Calculated properties

Compound; Symmetry; Functional; Bulk modulus K [GPa]; lab value
Y-124; Cmmm, orthorhombic; HSE06, Reuss's bound, as under hydrostatic pressure; 105; bulk modulus 118 GPa (powder, neutron diffraction)